Calculated properties

Calculations on a 2-atom Au cluster on bare CoSi2(111), ending in a Si-Co-Si trilayer (lowest flat-lying form) with r2SCAN+rVV10 yield a shortest Au-Au distance within the cluster of 2.85 Å, a shortest distance to a surface Si atom of 2.45 Å, a net Bader charge on the cluster of -0.81 e, a net Hirshfeld spin moment on the cluster of 0.0 μB and an adhesion energy against the free cluster frozen in this shape (positive if bound) of 5.69 eV.

Calculations on a 5-atom Au cluster on monolayer 1T-PtSe2 (lowest flat-lying form) with r2SCAN+rVV10 (remark: the flat form isn't level) yield a shortest Au-Au distance within the cluster of 2.65 Å, a shortest distance to a surface Se atom of 2.48 Å, a net Bader charge on the cluster of -0.13 e, a net Hirshfeld spin moment on the cluster of 0.0 μB and an adhesion energy against the free cluster frozen in this shape (positive if bound) of 3.42 eV.